Computed values

Mg2 O6 Sc1 W1 [No. 146]; PBEsol; formation energy: -2.73 eV/atom
Au2 Mg3 Ru1 [No. 123]; LDA; formation energy: -0.35 eV/atom
Hf1 Ir1 Ni1 [No. 63]; r2SCAN; formation energy: -0.70 eV/atom
CsNa2P [Pmmn]; PET-OMat-S (machine-learned potential); formation energy: -0.29 eV/atom
Ni1 Sn2 [No. 140]; BEEF-vdW (remark: doubtful: it includes the strain energy of another functional's geometry); formation energy: -0.10 eV/atom
Fe1 Si3 Zr2 [No. 194]; MACE-MPA-0 (machine-learned potential); formation energy: -0.63 eV/atom
carbon dioxide [No. 136]; r²SCAN+D4; formation energy: -1.35 eV/atom
ZnCdSe4 [P21/c]; PBEsol+D3(BJ) (remark: doubtful: it includes the strain energy of another functional's geometry); formation energy: -0.30 eV/atom
V5Sb4 [I4/m]; PBEsol; formation energy: -0.18 eV/atom
RhC₆N₆H₃ [No. 162]; PBEsol; formation energy: 0.25 eV/atom
La2 Pd2 Tl1 [No. 127]; HSE06 (remark: doubtful: it includes the strain energy of another functional's geometry); formation energy: -0.95 eV/atom
vanadium disulfide [No. 186]; rev-vdW-DF2; formation energy: -1.03 eV/atom
Nb1 Pt2 S1 Se5 [No. 156]; rev-vdW-DF2; formation energy: -0.54 eV/atom
Pd2 Sb1 Sc1 [No. 225]; RPA@r²SCAN; formation energy: -0.90 eV/atom
Al2 As5 B2 Sb1 [No. 160]; N12; formation energy: 0.16 eV/atom
ZrTiTe6 [P-1]; rVV10; formation energy: -0.54 eV/atom